DFT results

α-cristobalite SiO2(101) surface with 4.9 single silanol groups per nm², band of the symmetric C-H stretch of CH2 bonded to C and Ru (2 modes per cell) at the reacting site after the step O-H* + Ru(EtCp)(dmpd) → O-Ru(dmpd)* + EtCpH (dmpd = 2,4-dimethylpentadienyl), cell area 1.6 nm²
functional: r2SCAN+rVV10
remark: the product may have lower forms
average bond length for the stretching mode: 1.090 angstrom
k∥ (Cartesian, interatomic, along the bond): 30.9 eV/Å²

amorphous InGaZnO4 with 6.9 OH per nm², band of the C-C stretch of CH3 bonded to C (mixed with the rock of CH3 bonded to C; the higher in wavenumber of 2 such; one mode per cell) at the reacting site after the step O-AlMe(OiPr)* + H2O → O-Al(OH)(OiPr)* + CH4 (earlier: AlMe2(OiPr) monomer binds at O-H and loses Me as CH4), 1.2 nm² cell
functional: r2SCAN+rVV10
remark: one small patch, and a learned potential made the glass; the product may have lower forms
average bond length for the stretching mode: 1.515 angstrom
k∥ (Cartesian, interatomic, along the bond): 18.9 eV/Å²
contrib. of named motion to band: 58 %

bare Ru(0001), band of the symmetric Ru-Si stretch of SiH bonded to three Ru (one mode per cell) at the reacting site before the step SiH3* → SiH2* + H* (earlier: SiH4 dissociates at its bond to H), 1.0 nm² cell
functional: r2SCAN+rVV10
remark: other bonds also changed, which the equation doesn't show
average bond length for the stretching mode: 2.354 angstrom
k∥ (Cartesian, interatomic, along the bond): 7.4 eV/Å²